crystal; system; functional; energy of the highest occupied state referenced to the atom-side vacuum level [eV]; lowest unoccupied molecular orbital (LUMO) energy with respect to the vacuum on the atom's side of the sheet [eV]
one Cs atom on a free-standing 1H-WSe2 sheet with a WSe3 vacancy complex cut from the top side, three Se neighbours of the missing W being absent; adsorbed state reached from the upper face, periodic substrate layer of 77 atoms; r²SCAN+rVV10; -4.12; -3.71
one In atom on free-standing monolayer 1H-MoS2 with two S vacancies, one in each face and as close as they can be, at 6% biaxial tension; where it lands, in a periodic sheet of 79 atoms; r²SCAN+rVV10; -5.69; -5.52
one Pb atom on free-standing monolayer 1H-WSe2 with O in place of one Se of the upper face; where it lands from above, in a periodic sheet of 81 atoms; r²SCAN+rVV10; -4.05; -3.61